Ta2W3C2N3 (P3m1)
functional: WC
density of states within about 0.4 eV of the Fermi level: 0.175 states/eV per atom

WC-type TaAs, neutral vacant arsenic site (Va_As), 36-atom cell, As-rich growth conditions
functional: DFT-PBEsol
formation energy: 4.27 eV